Calculated properties

formula	symmetry	case	functional	remark	result
LaAu₂ZnGa₂	P-3m1, #164	-	r²SCAN+D3(BJ)-ATM	-	atomic volume 19.8 Å^3/atom
AuAg₄	I4/mmm, #139	(001)-oriented surface, thickness t = 10.3 Å	GGA-PBEsol	-	DOS near E_F (about ±0.2 eV) 0.253 states/eV per atom
MgCu₂Zn₁₀	P-1, #2	neutral Mg_Cu, supercell of 26 atoms	DFT-LDA	-	DOS near E_F (about ±0.4 eV) 0.307 states/eV per atom
Ni₉PbGe₂	P-3m1, #164	-	optPBE-vdW	doubtful: the average over energy may be far from the value at the Fermi level itself, and can even change the other way	DOS near E_F (about ±0.4 eV) 0.782 states/eV per atom